DFT results

| compound | case | functional | remark | F 1s core ionization energy (relative to the vacuum level of the surface with no adsorbate, calibrated using one experimental peak) [eV] |
|---|---|---|---|---|
| clean monoclinic ZrO₂(1̄11) slab | F atom (bonded to W; F-W 1.85 Å) of intact adsorbed WF6, coverage 0.75 × 10¹⁴ cm⁻² | PBEsol ΔSCF on r2SCAN+rVV10 geometries | its lab check passed, but had no case like this; at best metastable, as a reacted form is lower; less sure, as electrons probably drifted into a level that the hole pulls down | 690.56 |